DFT-r2SCAN gives monoclinic Au₅GeBi₂ [Cm, monoclinic] a plasma energy of 4.32 eV, a √⟨v_F²⟩ of 6.86 ×10⁵ m/s, a λ × ρ0 of 19.2 ×10⁻¹⁶ Ω m², a minimum plasma frequency of 4.03 eV, a Drude plasma energy (maximum over directions) of 4.85 eV and a resistivity–mean free path product along the best axis of 15.5 ×10⁻¹⁶ Ω m².
DFT-r2SCAN gives hexagonal Ca₅Rh₃ intermetallic [P6₃/mcm, hexagonal] a plasma energy of 2.76 eV, a √⟨v_F²⟩ of 3.97 ×10⁵ m/s, a λ × ρ0 of 26.9 ×10⁻¹⁶ Ω m², a minimum plasma frequency of 1.55 eV, a Drude plasma energy (maximum over directions) of 4.25 eV and a resistivity–mean free path product along the best axis of 11.8 ×10⁻¹⁶ Ω m².
DFT-r2SCAN predicts that orthorhombic SrIn₄ intermetallic [Cmcm, orthorhombic] has a plasma energy of 5.58 eV, a √⟨v_F²⟩ of 8.61 ×10⁵ m/s, a λ × ρ0 of 14.3 ×10⁻¹⁶ Ω m², a minimum plasma frequency of 4.85 eV, a Drude plasma energy (maximum over directions) of 6.22 eV and a resistivity–mean free path product along the best axis of 12.0 ×10⁻¹⁶ Ω m².
DFT-r2SCAN gives tetragonal Pt₄CuAl₃ intermetallic [I4/mmm, tetragonal] a plasma energy of 5.34 eV, a √⟨v_F²⟩ of 8.97 ×10⁵ m/s, a λ × ρ0 of 16.7 ×10⁻¹⁶ Ω m², a minimum plasma frequency of 4.87 eV, a Drude plasma energy (maximum over directions) of 6.17 eV and a resistivity–mean free path product along the best axis of 12.3 ×10⁻¹⁶ Ω m².
r2SCAN+rVV10 gives monoclinic Ag₅Br₄Cl₂ [C2/m, monoclinic] a plasma energy of 1.28 eV, a √⟨v_F²⟩ of 1.59 ×10⁵ m/s, a λ × ρ0 of 52.3 ×10⁻¹⁶ Ω m², a minimum plasma frequency of 0.68 eV, a Drude plasma energy (maximum over directions) of 1.82 eV and a resistivity–mean free path product along the best axis of 27.1 ×10⁻¹⁶ Ω m².
DFT-r2SCAN predicts that tetragonal Ca₂PtZn₇ intermetallic [P-4m2, tetragonal] has a plasma energy of 5.72 eV, a √⟨v_F²⟩ of 7.42 ×10⁵ m/s, a λ × ρ0 of 12.0 ×10⁻¹⁶ Ω m², a minimum plasma frequency of 3.64 eV, a Drude plasma energy (maximum over directions) of 6.52 eV and a resistivity–mean free path product along the best axis of 9.40 ×10⁻¹⁶ Ω m².
DFT-r2SCAN predicts that hexagonal Ta₅S₈ (tantalum sulfide) [P6₃/mmc, hexagonal] has a plasma energy of 1.33 eV, a √⟨v_F²⟩ of 1.88 ×10⁵ m/s, a λ × ρ0 of 66.0 ×10⁻¹⁶ Ω m², a minimum plasma frequency of 1.30 eV, a Drude plasma energy (maximum over directions) of 1.35 eV and a resistivity–mean free path product along the best axis of 62.7 ×10⁻¹⁶ Ω m².
DFT-r2SCAN gives tetragonal CaTi₂Rh₂ intermetallic [I4/mmm, tetragonal] a plasma energy of 2.93 eV, a √⟨v_F²⟩ of 2.71 ×10⁵ m/s, a λ × ρ0 of 17.4 ×10⁻¹⁶ Ω m², a minimum plasma frequency of 2.93 eV, a Drude plasma energy (maximum over directions) of 2.94 eV and a resistivity–mean free path product along the best axis of 16.7 ×10⁻¹⁶ Ω m².
DFT-r2SCAN predicts that Zr2NbZn [P4/mmm] has a plasma energy of 5.12 eV, a √⟨v_F²⟩ of 4.29 ×10⁵ m/s, a λ × ρ0 of 8.59 ×10⁻¹⁶ Ω m², a minimum plasma frequency of 4.06 eV, a Drude plasma energy (maximum over directions) of 5.57 eV and a resistivity–mean free path product along the best axis of 7.30 ×10⁻¹⁶ Ω m².
DFT-r2SCAN predicts that cubic NbCrMnGa intermetallic [F-43m, cubic] has a plasma energy of 0.46 eV, a √⟨v_F²⟩ of 2.83 ×10⁵ m/s, a λ × ρ0 of 756 ×10⁻¹⁶ Ω m² and a charge-current spin polarization Pj of -96 %.
DFT-r2SCAN predicts that MgRhIrO6 [P-31c] has a plasma energy of 2.01 eV, a √⟨v_F²⟩ of 1.77 ×10⁵ m/s, a λ × ρ0 of 22.7 ×10⁻¹⁶ Ω m², a minimum plasma frequency of 2.00 eV, a Drude plasma energy (maximum over directions) of 2.04 eV and a resistivity–mean free path product along the best axis of 22.5 ×10⁻¹⁶ Ω m².
DFT-r2SCAN gives Y2FeNiC [P4/mmm] a plasma energy of 3.12 eV, a √⟨v_F²⟩ of 3.52 ×10⁵ m/s, a λ × ρ0 of 19.0 ×10⁻¹⁶ Ω m², a minimum plasma frequency of 2.21 eV, a Drude plasma energy (maximum over directions) of 4.41 eV and a resistivity–mean free path product along the best axis of 10.2 ×10⁻¹⁶ Ω m².
DFT-r2SCAN predicts that orthorhombic Ca₂Mg₃Zn₄ intermetallic [Cmce, orthorhombic] has a plasma energy of 4.14 eV, a √⟨v_F²⟩ of 5.69 ×10⁵ m/s, a λ × ρ0 of 17.7 ×10⁻¹⁶ Ω m², a minimum plasma frequency of 3.81 eV, a Drude plasma energy (maximum over directions) of 4.47 eV and a resistivity–mean free path product along the best axis of 15.8 ×10⁻¹⁶ Ω m².
DFT-r2SCAN gives orthorhombic Co₂RhPt₃ intermetallic [Cmmm, orthorhombic] a plasma energy of 5.16 eV, a √⟨v_F²⟩ of 4.65 ×10⁵ m/s, a λ × ρ0 of 10.3 ×10⁻¹⁶ Ω m², a minimum plasma frequency of 4.54 eV, a Drude plasma energy (maximum over directions) of 5.65 eV and a resistivity–mean free path product along the best axis of 9.11 ×10⁻¹⁶ Ω m².
DFT-r2SCAN gives orthorhombic HfZr₂Sb₃ (hafnium zirconium antimonide) [Cmcm, orthorhombic] a plasma energy of 2.06 eV, a √⟨v_F²⟩ of 2.44 ×10⁵ m/s, a λ × ρ0 of 30.3 ×10⁻¹⁶ Ω m², a minimum plasma frequency of 1.92 eV, a Drude plasma energy (maximum over directions) of 2.13 eV and a resistivity–mean free path product along the best axis of 27.6 ×10⁻¹⁶ Ω m².
DFT-r2SCAN gives orthorhombic Y₆Fe₂Sn intermetallic [Immm, orthorhombic] a plasma energy of 1.47 eV, a √⟨v_F²⟩ of 1.70 ×10⁵ m/s, a λ × ρ0 of 42.5 ×10⁻¹⁶ Ω m², a minimum plasma frequency of 1.17 eV, a Drude plasma energy (maximum over directions) of 1.62 eV and a resistivity–mean free path product along the best axis of 34.9 ×10⁻¹⁶ Ω m².
DFT-r2SCAN gives tetragonal SrAl₂Sn₂ intermetallic [I4/mmm, tetragonal] a plasma energy of 3.48 eV, a √⟨v_F²⟩ of 7.64 ×10⁵ m/s, a λ × ρ0 of 35.1 ×10⁻¹⁶ Ω m², a minimum plasma frequency of 3.35 eV, a Drude plasma energy (maximum over directions) of 3.72 eV and a resistivity–mean free path product along the best axis of 31.2 ×10⁻¹⁶ Ω m².
DFT-r2SCAN predicts that orthorhombic La₂YIr intermetallic [Pnma, orthorhombic] has a plasma energy of 1.99 eV, a √⟨v_F²⟩ of 2.31 ×10⁵ m/s, a λ × ρ0 of 31.1 ×10⁻¹⁶ Ω m², a minimum plasma frequency of 1.87 eV, a Drude plasma energy (maximum over directions) of 2.06 eV and a resistivity–mean free path product along the best axis of 28.7 ×10⁻¹⁶ Ω m².
DFT-r2SCAN predicts that orthorhombic Ca₂Au₃Sb (calcium gold antimonide) [Pmm2, orthorhombic] has a plasma energy of 4.98 eV, a √⟨v_F²⟩ of 8.02 ×10⁵ m/s, a λ × ρ0 of 17.4 ×10⁻¹⁶ Ω m², a minimum plasma frequency of 4.52 eV, a Drude plasma energy (maximum over directions) of 5.76 eV and a resistivity–mean free path product along the best axis of 14.4 ×10⁻¹⁶ Ω m².
DFT-r2SCAN predicts that CaCu5Ga2 [Immm] has a plasma energy of 5.93 eV, a √⟨v_F²⟩ of 7.21 ×10⁵ m/s, a λ × ρ0 of 10.8 ×10⁻¹⁶ Ω m², a minimum plasma frequency of 5.21 eV, a Drude plasma energy (maximum over directions) of 6.60 eV and a resistivity–mean free path product along the best axis of 9.26 ×10⁻¹⁶ Ω m².
DFT-r2SCAN predicts that tetragonal SrLa₂MgRu intermetallic [P4/mmm, tetragonal] has a plasma energy of 2.61 eV, a √⟨v_F²⟩ of 3.78 ×10⁵ m/s, a λ × ρ0 of 29.6 ×10⁻¹⁶ Ω m², a minimum plasma frequency of 2.61 eV, a Drude plasma energy (maximum over directions) of 2.62 eV and a resistivity–mean free path product along the best axis of 27.5 ×10⁻¹⁶ Ω m².
DFT-r2SCAN predicts that monoclinic La₅Al₂Sn₅ intermetallic [C2/m, monoclinic] has a plasma energy of 2.23 eV, a √⟨v_F²⟩ of 3.59 ×10⁵ m/s, a λ × ρ0 of 38.0 ×10⁻¹⁶ Ω m², a minimum plasma frequency of 2.06 eV, a Drude plasma energy (maximum over directions) of 2.43 eV and a resistivity–mean free path product along the best axis of 31.9 ×10⁻¹⁶ Ω m².
DFT-r2SCAN gives rhombohedral Ba₃Ru₂IrO₉ (barium ruthenium iridium oxide) [R-3m, rhombohedral] a plasma energy of 0.91 eV, a √⟨v_F²⟩ of 1.50 ×10⁵ m/s, a λ × ρ0 of 96.3 ×10⁻¹⁶ Ω m², a minimum plasma frequency of 0.13 eV, a Drude plasma energy (maximum over directions) of 1.11 eV and a resistivity–mean free path product along the best axis of 64.7 ×10⁻¹⁶ Ω m².
DFT-r2SCAN gives tetragonal Ta₄PtSi (tantalum platinum silicide) [P4/mcc, tetragonal] a plasma energy of 2.63 eV, a √⟨v_F²⟩ of 2.23 ×10⁵ m/s, a λ × ρ0 of 17.8 ×10⁻¹⁶ Ω m², a minimum plasma frequency of 2.41 eV, a Drude plasma energy (maximum over directions) of 3.03 eV and a resistivity–mean free path product along the best axis of 14.0 ×10⁻¹⁶ Ω m².
DFT-r2SCAN gives tetragonal Ti₂TaPtN (titanium tantalum platinum nitride) [P4/mmm, tetragonal] a plasma energy of 3.64 eV, a √⟨v_F²⟩ of 3.62 ×10⁵ m/s, a λ × ρ0 of 15.3 ×10⁻¹⁶ Ω m², a minimum plasma frequency of 3.54 eV, a Drude plasma energy (maximum over directions) of 3.85 eV and a resistivity–mean free path product along the best axis of 13.3 ×10⁻¹⁶ Ω m².
DFT-r2SCAN predicts that full-Heusler YPd₂Bi has a plasma energy of 3.43 eV, a √⟨v_F²⟩ of 5.90 ×10⁵ m/s and a λ × ρ0 of 26.6 ×10⁻¹⁶ Ω m².
DFT-r2SCAN predicts that orthorhombic Ru₂SnP (ruthenium tin phosphide) [Pmmn, orthorhombic] has a plasma energy of 3.55 eV, a √⟨v_F²⟩ of 3.83 ×10⁵ m/s, a λ × ρ0 of 16.6 ×10⁻¹⁶ Ω m², a minimum plasma frequency of 3.18 eV, a Drude plasma energy (maximum over directions) of 3.97 eV and a resistivity–mean free path product along the best axis of 12.7 ×10⁻¹⁶ Ω m².
r2SCAN+U predicts that Cu3MgCo4O12 [Im-3] has a plasma energy of 1.46 eV, a √⟨v_F²⟩ of 1.43 ×10⁵ m/s, a λ × ρ0 of 34.5 ×10⁻¹⁶ Ω m² and a charge-current spin polarization Pj of -33 %.
r2SCAN+rVV10 gives trigonal SrLaRh intermetallic [P3m1, trigonal] a plasma energy of 2.07 eV, a √⟨v_F²⟩ of 3.84 ×10⁵ m/s, a λ × ρ0 of 46.8 ×10⁻¹⁶ Ω m², a minimum plasma frequency of 2.02 eV, a Drude plasma energy (maximum over directions) of 2.17 eV and a resistivity–mean free path product along the best axis of 39.7 ×10⁻¹⁶ Ω m².
DFT-r2SCAN gives cubic Au₄BiSb (gold bismuth antimonide) [F-43m, cubic] a plasma energy of 4.68 eV, a √⟨v_F²⟩ of 8.59 ×10⁵ m/s and a λ × ρ0 of 20.3 ×10⁻¹⁶ Ω m².
DFT-r2SCAN predicts that rhombohedral LaRu₂PdGa₄ intermetallic [R-3m, rhombohedral] has a plasma energy of 4.19 eV, a √⟨v_F²⟩ of 4.76 ×10⁵ m/s, a λ × ρ0 of 14.9 ×10⁻¹⁶ Ω m², a minimum plasma frequency of 2.42 eV, a Drude plasma energy (maximum over directions) of 4.83 eV and a resistivity–mean free path product along the best axis of 11.8 ×10⁻¹⁶ Ω m².
DFT-r2SCAN gives monoclinic niobium(III) oxide [C2/c, monoclinic] a plasma energy of 1.93 eV, a √⟨v_F²⟩ of 2.68 ×10⁵ m/s, a λ × ρ0 of 37.2 ×10⁻¹⁶ Ω m², a minimum plasma frequency of 1.33 eV, a Drude plasma energy (maximum over directions) of 2.70 eV and a resistivity–mean free path product along the best axis of 21.5 ×10⁻¹⁶ Ω m².